First-principles data

| Compound | Symmetry | Case | Theory | Result |
|---|---|---|---|---|
| Tl3W2O8 | R-3m, #166 | - | DFT-r2SCAN | largest atomic moment 0.22 μB; magnetisation 0.00 T; lead of parallel spins over the best other order -6 meV per magnetic atom |
| Lu2O2Te | P21/m | - | DFT-PBEsol | binding energy of a hydrogen-like donor 51.2 meV; orbital radius of a hydrogen-like donor 9.4 Å; static permittivity that screens a point charge 15.1 |
| Co3Ni2Pt | C2, #5 | - | DFT-r2SCAN | largest atomic moment 2.07 μB; magnetisation 1.26 T; size of the spin polarisation at Fermi level 69 %; lead of parallel spins over the best other order 34 meV per magnetic atom |
| CuAlF6 | P21/c | - | r2SCAN+rVV10 | formation energy -2.79 eV/atom |
| LiAlTa2Nb2O12 | Cmm2, #35 | - | DFT-HSE06 | computed least direct gap 3.89 eV |
| Hf2SnO5 | C2/c | - | G0W0 from r2SCAN | computed excess of the least direct gap over the band gap by G0W0, before the exciton 0.18 eV |
| Be3AlN3 | P6_3/mmc, #194 | compare: mixture | BEEF-vdW | formation energy in BEEF-vdW -1.029 eV per atom; spread of the formation energy over BEEF-vdW's ensemble 0.280 eV per atom; spread of the energy above the mixture of its competing phases 32 meV per atom; share of the ensemble in which it lies below the mixture of its competing phases 0.00 % |
| Zn2Si5O12 | P2, #3 | - | DFT-r2SCAN | formation energy -2.69 eV/atom |